DFT results

| compound | symmetry | method | ΔH_f [eV per atom] |
|---|---|---|---|
| C₆H₈MnN₂O₄S | Cmcm | r²SCAN+rVV10 | -0.6 |
| PuWB₄ | Pbam | r2SCAN | -0.5 |
| Rh₃Si | Pnma | r2SCAN | -0.5 |
| CaSnGe₂O₆ | C2/c | r2SCAN | -2.0 |
| Zr₂FeNiSb₂ | I4̄2d | r2SCAN | -0.7 |
| YPd₃In₂ | Pnma | r2SCAN | -0.8 |
| MnAu₁₂Zn₃ | P6̄m2 | r2SCAN | -0.1 |
| Ir3Ga2S2 | R-3m | r2SCAN | -0.3 |
| Zr₂Au₆Zn | C2/m | r2SCAN | -0.5 |
| LiCoGaF₆ | P4₂nm | r²SCAN+U | -2.8 |
| NbCrGaC | P3̄m1 | r2SCAN | -0.3 |
| In₁₂GaBi₃ | P4/mmm | r2SCAN | 0.0 |